## SnGe3Se8 in C2
PBEsol+D3(BJ) results
remark: doubtful: it includes the strain energy of another functional's geometry
ΔH_mix relative to GeSe2 (I-42d) and SnSe2 (I-42d): 1.913 meV atom⁻¹